V₂PtGa intermetallic (P4/mmm) by r²SCAN → ΔEf -0.5 eV per atom
La₃In₂Al intermetallic (P3̄m1) by MACE-MPA-0 (machine-learned potential) → ΔEf -0.5 eV per atom
Ga₂In₂S₂SeTe (Pm) by r²SCAN (remark: doubtful: it relaxed to a cell whose proportions differ from the given one's by over 8%) → ΔEf -0.6 eV per atom
zinc indium nitride Zn₂InN (P6₃/mmc) by HSE06 (remark: doubtful: it includes the strain energy of another functional's geometry) → ΔEf 0.3 eV per atom
VIrCo intermetallic (P6₃/mmc) by mBEEF → ΔEf -0.4 eV per atom
ScZr₄ intermetallic (I4/m) by HSE06 → ΔEf 0.1 eV per atom
Cd4MgSeTe4 (R3m) by r²SCAN → ΔEf -0.7 eV per atom
VZn₂ intermetallic (P6/mmm) by MS2 (remark: not the ground state; doubtful: it includes the strain energy of another functional's geometry) → ΔEf 0.0 eV per atom
CdMg₅SSe₃Te₂ (Pmm2) by revTPSS (remark: doubtful: it includes the strain energy of another functional's geometry) → ΔEf -1.1 eV per atom
barium lanthanum oxide BaLa₂O₄ (Cmcm) by r2SCAN+rVV10 (remark: doubtful: it includes the strain energy of another functional's geometry) → ΔEf -3.4 eV per atom
K3AuSeS (R3c) by r2SCAN+D3(BJ) → ΔEf -1.1 eV per atom
BaAgZnIn intermetallic (R3m) by r²SCAN → ΔEf -0.3 eV per atom
Cs3TaTe2Po2 (Fmm2) by HSE06 → ΔEf -0.8 eV per atom
Ba₂Br₂O₂Zn (C2/m) by WC (remark: doubtful: it includes the strain energy of another functional's geometry) → ΔEf -2.2 eV per atom
Al₂As₄B₃Sb (R3m) by r2SCAN+SOC → ΔEf 0.0 eV per atom
CNZr₃ (R3̄) by PBEsol → ΔEf -1.1 eV per atom